Simulation summary

Task: estimate the r2SCAN result for alpha-NbPd3.
Answer: ρa(300 K) 11 μΩ·cm and resistivity parallel to c at room temperature 20 μΩ·cm

Q: What does r2SCAN give for BaAu (Pnma)?
A: The ρa(300 K) is 58 μΩ·cm, the 300 K resistivity in the b direction is 39 μΩ·cm and the resistivity parallel to c at room temperature is 57 μΩ·cm.

When Re (P63/mmc) is measured, the resistivity is 17.5 μΩ cm (single crystal, in the basal plane, 275 K) and the resistivity is 17.63 μΩ cm (hcp, single crystal, along c, 300 K).
Task: estimate the r2SCAN result for hcp Re.
Answer: ρa(300 K) 17 μΩ·cm and resistivity parallel to c at room temperature 12 μΩ·cm

Q: What does r2SCAN give for Hf3Cu4Ge2 (P-62m)?
A: The ρa(300 K) is 61 μΩ·cm and the resistivity parallel to c at room temperature is 60 μΩ·cm.

Task: estimate the r2SCAN result for Ba2Ga7Sn (P-4m2).
Answer: ρa(300 K) 13 μΩ·cm and resistivity parallel to c at room temperature 86 μΩ·cm

Q: What does r2SCAN give for SrMg2 Laves phase?
A: The ρa(300 K) is 22 μΩ·cm and the resistivity parallel to c at room temperature is 25 μΩ·cm.

Q: What does r2SCAN give for Cu4Si (I4/m)?
A: The ρa(300 K) is 5.6 μΩ·cm and the resistivity parallel to c at room temperature is 5.8 μΩ·cm.

Task: estimate the PBEsol + spin-orbit coupling result for LaIrGe (I4_1md).
Answer: ρa(300 K) 120 μΩ·cm and resistivity parallel to c at room temperature 97 μΩ·cm

Task: estimate the r2SCAN result for Mg2Rh4GaSn (P4/mmm).
Answer: ρa(300 K) 4.1 μΩ·cm and resistivity parallel to c at room temperature 4.2 μΩ·cm

Q: What does PBEsol + spin-orbit coupling give for La2Au3GaAl4 (P-4m2)?
A: The ρa(300 K) is 18 μΩ·cm and the resistivity parallel to c at room temperature is 56 μΩ·cm.

Task: estimate the r2SCAN result for SmRhZn (Pnma).
Answer: ρa(300 K) 30 μΩ·cm, 300 K resistivity in the b direction 22 μΩ·cm and resistivity parallel to c at room temperature 54 μΩ·cm

Q: What does r2SCAN give for PdGa5 (I4/mcm)?
A: The ρa(300 K) is 40 μΩ·cm and the resistivity parallel to c at room temperature is 12 μΩ·cm.